Co2Fe3 (space group P4/mmm), (110) surface plane, 5.9-Å-thick slab by HSE06 hybrid DFT -> work function φ 4.75 eV
Co2Fe7 (space group P-3m1), (0001) surface plane, 21.8-Å-thick slab by DFT (PBEsol) -> work function φ 4.05 eV
ZrSc2YSb2 (space group I4mm), (100) surface plane, 8.3-Å-thick slab by SCAN+rVV10 -> work function φ 3.52 eV
RhHf5Sb2 (space group I4/mcm), (100) surface plane, 10.9-Å-thick slab by DFT (PBEsol) -> work function φ 4.17 eV
NbHfLaN3 (space group P21/m), (100) surface plane, 16.7-Å-thick slab by HSE06 hybrid DFT -> work function φ 3.08 eV
Ni2RhNb (space group Pmmn), (001) surface plane, 9.2-Å-thick slab by r2SCAN meta-GGA -> work function φ 4.57 eV
Ta2Te2Se, atomically thin sheet by HSE06 hybrid DFT -> work function φ 4.85 eV
ordered WSe0.5Te1.5 (space group Pm), atomically thin sheet, 2L by DFT-LDA (remark: doubtful) -> work function φ 4.59 eV
LaIrRhSb2 (space group P4/nmm), (100) surface, 4.6 Å film by r²SCAN+SOC -> work function φ 3.67 eV
Ga3ZnCa, (100) thin film, approx. thickness 8 Å, Sr instead of the outermost Ca by DFT (PBEsol) -> work function φ 3.79 eV
GeAs2, neutral Ge-on-As antisite (site 4 of 4) in a sheet, 48-atom cell by DFT (PBEsol) -> work function φ 4.74 eV
Sc2AsS (space group R-3m), (11-20) surface plane, 9.3-Å-thick slab by HSE06 hybrid DFT -> work function φ 3.23 eV